DFT results

| Formula | Space group | System | Method | Remark | Substitution energy E_sub [eV] |
|---|---|---|---|---|---|
| Al6 Ta1 Ti1 | P4/mmm | tin-on-aluminum substitution (Sn_Al) (next to 8 Al, 2 Ta and 2 Ti), 1 in 24 | GGA-PBEsol | - | 0.53 |
| orthorhombic Ca2Sn | - | yttrium-on-calcium substitution (Y_Ca) (4-fold site), 1 in 16 | SCAN | doubtful: it includes the strain energy of another functional's geometry | 0.28 |
| GaAlPAs | P3m1 | In substituting for Ga (next to 3 As and 1 P), 1 in 8 | GGA-PBEsol | - | 0.55 |
| Ge2 Se1 Sn1 Te2 | Cm | gold-on-germanium substitution (Au_Ge) (site 1 of 2), 1 in 8 | r²SCAN | - | 0.31 |
| rutile RhO2 | - | antimony-on-rhodium substitution (Sb_Rh), 1 in 8 | r²SCAN | doubtful | -2.21 |
| Ge2 Sc2 Te5 | P-3m1 | iodine-on-tellurium substitution (I_Te) (next to 6 Ge), 1 in 20 | TPSS | doubtful: it includes the strain energy of another functional's geometry | 1.03 |
| Al1 As2 Ga2 Sb1 | Cm | germanium-on-antimony substitution (Ge_Sb), 1 in 6 | PET-OMat-S+D3(BJ) (machine-learned potential) | - | 0.36 |
| Ni3 Sn1 | P63/mmc | aluminum-on-tin substitution (Al_Sn), 1 in 6 | MACE-MPA-0 (machine-learned potential) | - | -0.85 |